Computed values

With ωB97X-D3(BJ), we obtain for gaseous W(CO)2(N2)⁺ (quartet, cation of: dicarbonyl(dinitrogen)tungsten) a maximum net Hirshfeld spin population (α − β) on one metal-bound CO of 0.19 and a Hirshfeld spin population on the dinitrogen ligand of 0.08.

Calculations on gaseous Fe(CO)3(CNMe)⁻ (doublet, anion of: tricarbonyl(methyl isocyanide)iron) with ωB97X-D3(BJ) yield a maximum net Hirshfeld spin population (α − β) on one metal-bound CO of 0.05 and a Hirshfeld spin population on the methyl isocyanide ligand of -0.02.